First-principles data

Within DFT (r2SCAN), monoclinic AgCNS (at 16 GPa) is found to have a lowest optical phonon at the zone centre (negative if imaginary) of 25.20 cm⁻¹, a mean electronic relative permittivity of 6.145 and a long-wavelength refractive index (mean over directions) of 2.479.